Simulation summary

amorphous HfO2 with 6.7 OH per nm², full inhibitor layer of (3-aminopropyl)triethoxysilane (bound by APTES + H* → SiC7H18NO2* + C2H6O), 1.19 nm² cell, 1.7 molecules per nm² by r2SCAN+rVV10 (remark: one patch of a glass that a learned potential made) -> diameter of the largest gap after removing the most weakly bound molecule 6.2 Å, fractional coverage based on van der Waals radii 0.89, diameter of the largest pinhole in the layer 1.5 Å, mean molecular height above the surface, measured to the topmost atom 5.2 Å
amorphous SiO2 surface bearing 4.1 OH groups per nm², SiH2I2 adsorbed on a full inhibitor layer of (dimethylamino)trimethylsilane (bound by SiMe3(NMe2) + H* → SiC3H9* + C2H7N; 2.8 per nm²), less one molecule per cell,, lateral cell area 1.45 nm², under 10 Pa of gas by transition-state theory on optB88-vdW//r2SCAN+rVV10 (remark: not checked against measurements; one patch of a glass that a learned potential made; the slab has a lower form; with estimated vibrations) -> log10(equilibrium coverage) of the molecularly adsorbed species at 400 °C, as a fraction of sites and with reactions neglected -8.8
pristine (100) surface of TiN, reaction Mo(CO)6 → Mo(CO)5* + CO* at a full inhibitor layer of ethanol (bound by EtOH → C2H5O* + ½ H2; 6.7 per nm²), less one molecule per cell,, lateral cell area 1.78 nm², under 10 Pa of gas by transition-state theory on r2SCAN+rVV10 (remark: not checked against measurements; a product has no bond to the surface, and might desorb; the product can fall back, so it assumes a further step that takes 1 s; with estimated vibrations) -> log10 of the net rate per site in s⁻¹ at 150 °C, ignoring competing reactions -22.1, log10 of the net rate per site in s⁻¹ at 250 °C, ignoring competing reactions -20.9, log10 of the net rate per site in s⁻¹ at 350 °C, ignoring competing reactions -20.1